Computed values

Within MS1, the In_Si defect (8-fold site) in scandium platinum aluminum silicide (Sc2Pt4AlSi3) (P-4m2) (1 of 12 replaced) is found to have an electronic DOS in a window of about ±0.4 eV centered on the Fermi energy of 0.529 states/eV per atom.
A neutral Bi vacancy (site 1 of 2) in Sc5SbBi4 (Immm) (30-atom cell) was studied in HSE, where its electronic DOS in a window of about ±0.4 eV centered on the Fermi energy equals 0.204 states/eV per atom.
Within GGA-PBEsol, the Ir-Pt-Al compound IrPt2Al4 (C2/m) is found to have an electronic DOS in a window of about ±0.4 eV centered on the Fermi energy of 0.151 states/eV per atom.
Within r²SCAN, the neutral Va_O defect (site 2 of 4) in ordered Hf0.5Ti0.5VO4 (Imm2) (supercell size: 36 atoms) (remark: doubtful: the average over energy may be far from the value at the Fermi level itself, and can even change the other way) is found to have an electronic DOS in a window of about ±0.4 eV centered on the Fermi energy of 0.188 states/eV per atom.
The Co_Ni defect (next to 3 Ga, 1 La, 3 Ni and 3 Y) in La-Y-Ni-Ga compound LaYNi4Ga2 (P-6m2) (1 of 16 replaced) was studied in LDA, where its electronic DOS in a window of about ±0.4 eV centered on the Fermi energy equals 0.684 states/eV per atom.
The neutral O_i defect in Ba-Mg-Ag-In compound BaMg2AgIn (I4mm) (supercell size: 45 atoms) was studied in GGA-PBEsol, where its electronic DOS in a window of about ±0.4 eV centered on the Fermi energy equals 0.654 states/eV per atom.
Ca2Ir3PtSi4 (C222) was studied in r²SCAN, where its electronic DOS in a window of about ±0.4 eV centered on the Fermi energy equals 0.441 states/eV per atom.
Within HSE, the Mo_Cu defect in orthorhombic Cu2GeSe3 (Mo doping level: 10%) is found to have an electronic DOS in a window of about ±0.4 eV centered on the Fermi energy of 0.109 states/eV per atom.